Calculated properties

the aqueous conversion of [NbOCl2(OH)(H2O)2] (distorted octahedral, singlet) to [NbOCl2(OH)(H2O)] (square pyramidal, singlet), balanced by liquid water
functional: LC-ωPBE-D3(BJ)/SMD//B3LYP-D4 with no outer waters
remark: not checked against measurements
standard ΔG at 25 °C: 16.8 kJ mol⁻¹

the first intermediate in the aqueous oxidation of the Si-Si bond of SiF-Si across the dimer of a nine-atom cage cut from Si(100) and capped with H (a cluster model of silicon) by HO2⁻, 3 further explicit waters, etchant at 1 mol/L, multistep oxidation; at this point: adduct
functional: ωB97M-V/SMD//B3LYP-D4
WBI of the Si–Si bond to the leaving group: 0.89
IAO atomic charge at the Si centre: 0.79 e
charge of the departing Si atom in the intrinsic atomic orbital basis: -0.01 e
Si-O WBO (newly formed bond): 0.69

one H substituting for O in amorphous In-Ga-Zn oxide (In:Ga:Zn = 10:1:1), mean over 6 sites with 4 In around the site, Fermi level at the conduction band minimum, against ½O2 and ½H2
functional: HSE06 hybrid DFT
remark: a learned potential made the glass; not checked against measurements
E_f (q = +1): 2.68 eV

HfZrO4 in Pc, vacancy of Zr, polar orthorhombic phase, Hf and Zr in alternate (001) planes, charge -3, spin 1/2, about C1 symmetry, nucleus: Hf with 7 O at 2.01 to 2.31 Å, 4.17 Å from the atom with the most spin
functional: HSE06 hybrid DFT
remark: this charge is never the stable one; the isotropic part lacks core polarization
isotropic component of the ¹⁷⁷Hf hyperfine tensor: 17.7 MHz
¹⁷⁷Hf anisotropic hyperfine parameter b (A∥ = a + 2b): 3.05 MHz

clean (0001) facet of Ru, reaction TiCl4 → TiCl3* + Cl* at a full inhibitor layer of butanethiol (bound by BuSH → C4H9S* + ½ H2; 5.7 per nm²), less one molecule per cell,, 1.57 nm² surface unit cell
functional: r²SCAN+rVV10
remark: not checked against measurements; the inhibitors move aside, over an unknown barrier
E(adsorbed products) − E(separated reactants): -0.97 eV

IrO2 in P4_2/mnm, hydrogen trapped by the oxygen vacancy, H with 3 Ir and 1 O neighbors
functional: r2SCAN meta-GGA
remark: not checked against measurements
interstitial H–vacancy binding energy without zero-point correction (positive = attractive): 0.83 eV
binding energy E_b between the vacancy and the H interstitial (zero-point vibrations included, positive if binding is favourable): 0.98 eV

amorphous InGaZnO_x (In/Ga/Zn molar ratio 5/1/6), In atom (bonded to 6 O; 3.30 Å from the defect) at interstitial H (charge -1; as H on metal; nearest metals Zn at 1.9 Å, In at 2.0 Å, In at 2.2 Å, Zn at 3.2 Å and Ga at 3.3 Å)
functional: r2SCAN meta-GGA
remark: such values missed their lab check, which had only other elements; a learned potential made the glass; usually not the lowest form at this charge
quadrupole coupling constant C_Q of ¹¹⁵In: 189 MHz
asymmetry parameter η of the electric field gradient tensor: 0.44

gaseous In(NMe2), name: (dimethylamido)indium
functional: ωB97X-D3(BJ)
In-N internuclear distance: 2.073 Å

gaseous NbF2Cl2, name: dichlorodifluoroniobium
functional: ωB97M-V//ωB97X-D3(BJ)
remark: not checked against measurements
vertical ionization potential: 8.57 eV
adiabatic ionization energy (AIE): 8.15 eV
electron affinity (vertical): 1.31 eV

Ru(EtCp)2 adsorbed on bare W(110), associative (non-dissociative) adsorption at 0.88 nm⁻²
functional: r²SCAN+rVV10
remark: this method missed its lab check; partly dissociated, with a bond stretched by over 18%
energy of adsorption, negative when adsorption is favorable: -3.70 eV

near-interfacial V_O defect with one N atom added, a-Al2O3 on a-InGaZn4O7, at a depth of 1.9 Å in amorphous Al2O3 from interface 1
functional: HISS
remark: one site in one model; a lower structure may be missing; includes a wider rearrangement of the stack; its depth differs with its charge; not checked against measurements
N binding energy at fixed charge state q = +2 (free-atom reference, positive = bound): 0.49 eV

methylated amorphous SiO2 (a model of SiOCH), with 2.8 Si-CH3 and 1.4 OH per nm², reaction C2H3O2* + NH3 → AcOH + NH2* at a full inhibitor layer of acetic acid (bound by AcOH + OH* → C2H3O2* + H2O; 0.7 per nm²), 1.45 nm² cell
functional: rev-vdW-DF2//r²SCAN+rVV10
remark: r2SCAN+rVV10 missed its lab check on layers' densities and losses; one patch of a glass that a learned potential made; the slab may have a lower form
activation barrier relative to the adsorbed state: 0.62 eV
E_TS relative to the separated reactants: 0.27 eV
E(adsorbed products) − E(separated reactants): -0.12 eV
reaction energy between isolated reactants and isolated products: 0.35 eV
by-product desorption energy: 0.46 eV

third transition state in the aqueous cleavage of the Si-N bond of Si(NH2)2(OH)-NHSiH3 (a cluster model of silicon nitride) by F⁻ with NH4⁺, 3 further explicit waters, etchant at 1 mol/L, its parts already together, associative path; at this point: H transfer
functional: ωB97M-V/SMD//B3LYP-D4
Wiberg bond index of the Si–N bond to the leaving group: 0.74
IAO atomic charge at the Si centre: 1.78 e
charge of the departing N atom in the intrinsic atomic orbital basis: -1.18 e

the gas-phase dissociation AlMeBr2 → AlMeBr + Br
functional: PBE0-D3(BJ)//ωB97X-D3(BJ)
remark: not checked against measurements
D_0: 4.27 eV

third transition state in the aqueous cleavage of the Si-Si bond of SiH2(OH)-SiH2OH (a cluster model of silicon) by HF, 3 further explicit waters, etchant at 1 mol/L, associative path; at this point: 4 H transfers
functional: B3LYP-D4/C-PCM
distance between the central Si and the leaving Si: 4.042 Å
magnitude of the imaginary wavenumber: 972 cm^-1

a single Ru adatom on bare InAs(110)
functional: DFT (PBEsol)
remark: the same calculation in r2SCAN+rVV10 missed its lab check on barriers; the adatom is metastable, as it's lower once it enters or rearranges the surface; it may sink or react before it hops; assumes that the spin changes freely along the path; functionals disagree on its spin
adatom migration barrier for hopping in the most favorable direction: 1.200 eV

zincblende ZnS(110) surface with one H2S adsorbed per surface Zn atom and 1/3 of the molecules dissociated to SH + H, band of the bend of SH bonded to three Zn (mixed with the rock of SH2 bonded to Zn; bend of SH bonded to Zn; 5 modes per cell), 1.2 nm² supercell
functional: rev-vdW-DF2
remark: not checked against measurements
I_IR per cell (E ⊥ surface): 4.7 km/mol

gas-phase reaction AlH2(NEt2) → AlH2 + NEt2
functional: a collision-limit estimate on PBE0-D3(BJ)
remark: not checked against measurements
upper-limit estimate of log10(k_∞ / s⁻¹) at T = 200 °C: -21.9
upper-limit estimate of log10(k_∞ / s⁻¹) at T = 300 °C: -14.8
upper-limit estimate of log10(k_∞ / s⁻¹) at T = 400 °C: -9.8

diamond cubic Si in Fd-3m, Ta on Si's site, charge 0, spin 1/2, about D2d symmetry, nucleus: Ta with 4 Si at 2.51 Å, part of the defect and with the most spin
functional: DD-PBE0 on HSE06 geometries
remark: transition-metal guests' couplings missed their lab check; the orbital term is left out, and may be large; the isotropic part lacks core polarization
¹⁸¹Ta anisotropic hyperfine parameter b (A∥ = a + 2b): -40.1 MHz

Al in place of one Rh atom 4.3 Å below the Rh(111) surface
functional: r²SCAN+rVV10 on rescaled rev-vdW-DF2 geometries
remark: the same calculation in rev-vdW-DF2 missed its lab check on pure metals; the slab may have a lower magnetic state
substitution energy of Al for Rh relative to bulk Al and bulk Rh: -1.76 eV

EtSH adsorbed on fluorinated wurtzite ZnO(10-10), with 11.9 F per nm², associative (non-dissociative) adsorption at 0.75 nm⁻²
functional: r²SCAN+rVV10
remark: not checked against measurements; the surface is metastable, as it has a lower form; a bond of the surface opens
energy of adsorption, negative when adsorption is favorable: -1.16 eV

near-interfacial V_O in an amorphous HfO2/InGaZnO4 bilayer, both layers amorphous, 6.5 Å deep in the a-InGaZnO4 layer measured from interface 2, bonded to 1 Ga, 1 In and 1 Zn
functional: TASK
remark: one site in one model; a metastable level in HSE06; the glass itself may hold the carrier; a nearby site is lower; a lower state of another sort isn't counted; a lower structure may be missing; the same calculation in HSE06 missed its lab check
(+2/+1) charge transition level above the VBM of amorphous InGaZnO4: 1.55 eV

HI adsorbed on Mo(110)
functional: RPBE//rev-vdW-DF2
remark: the same calculation in rev-vdW-DF2 missed its lab check; some starts fell apart, so it may be short-lived
E_ad (negative = bound): -0.32 eV

first transition state in the aqueous cleavage of the B-N bond of B(NH2)(OH)-NHB(NH2)2 (a cluster model of boron nitride) by OH⁻, 3 further explicit waters, etchant at 1 mol/L, associative path; at this point: B-O forms
functional: ωB97M-V/SMD//B3LYP-D4
Wiberg bond index of the B–N bond to the leaving group: 0.92
IAO atomic charge at the B centre: 0.79 e
charge of the departing N atom in the intrinsic atomic orbital basis: -0.85 e
forming-bond B–O Wiberg index: 0.28